DFT results

ordered LiTa₀.₅Nb₀.₅O₃ [No. 123] was studied in LDA, where its lowest zone-centre optic mode frequency (negative when imaginary) equals -241.1 cm⁻¹. AlB₃N₂As₂ [No. 8] was studied in GFN1-xTB (tight binding), where its lowest zone-centre optic mode frequency (negative when imaginary) equals -59.75 cm⁻¹. Within PBEsol, RuNiSi [F-43m] is found to have a lowest zone-centre optic mode frequency (negative when imaginary) of 222.5 cm⁻¹. AuAgSn₂ [No. 156] was studied in PET-OMat-S (machine-learned potential), where its lowest zone-centre optic mode frequency (negative when imaginary) equals 25.51 cm⁻¹. BaB₆ [No. 221] (-1.2% (110) biaxial strain) was studied in PET-OMAD-S+D3(BJ) (machine-learned potential), where its lowest zone-centre optic mode frequency (negative when imaginary) equals 237.1 cm⁻¹. hcp Mg [No. 194] ((101̄0) in-plane biaxial strain of +3%, no out-of-plane cell relaxation) was studied in PBE+D3(BJ), where its lowest zone-centre optic mode frequency (negative when imaginary) equals 120.3 cm⁻¹. Within SevenNet-0 (machine-learned potential), ordered GeZr₀.₅Hf₀.₅O₃ [No. 123] is found to have a lowest zone-centre optic mode frequency (negative when imaginary) of -292.5 cm⁻¹. Within SevenNet-0 (machine-learned potential), NbMoCo₆ [No. 187] is found to have a lowest zone-centre optic mode frequency (negative when imaginary) of 84.32 cm⁻¹. Within PBE, Cs₅RbCl₆ [No. 10] is found to have a lowest zone-centre optic mode frequency (negative when imaginary) of 25.03 cm⁻¹. La2Sc4InGaN8 [Cmmm] was studied in SevenNet-0 (machine-learned potential), where its lowest zone-centre optic mode frequency (negative when imaginary) equals -102.8 cm⁻¹. Within CHGNet 0.3.0 (machine-learned potential), Ti₃CN₂ [No. 164] (+1% (0001) biaxial strain) is found to have a lowest zone-centre optic mode frequency (negative when imaginary) of 104.0 cm⁻¹. Within PBE, PtAu [No. 123] ((110) in-plane biaxial strain of +1%, no out-of-plane cell relaxation) is found to have a lowest zone-centre optic mode frequency (negative when imaginary) of 83.13 cm⁻¹. Within MACE-MPA-0 (machine-learned potential), ZnCuIn₄O₈ [No. 216] is found to have a lowest zone-centre optic mode frequency (negative when imaginary) of 72.50 cm⁻¹. Within MACE-MPA-0 (machine-learned potential), V₂Ti₂CN [No. 6] is found to have a lowest zone-centre optic mode frequency (negative when imaginary) of 82.08 cm⁻¹. melonite (NiTe₂) (uniaxially strained by -3% along [0001], zero transverse strain) was studied in PBE+D3(BJ), where its lowest zone-centre optic mode frequency (negative when imaginary) equals 90.73 cm⁻¹. GeSnO3 [Pm-3m] was studied in PBEsol, where its lowest zone-centre optic mode frequency (negative when imaginary) equals -240.5 cm⁻¹, its average electronic part of the relative permittivity equals 7.413, its long-wavelength index of refraction (isotropic average) equals 2.723 and its ne − no equals 0.000.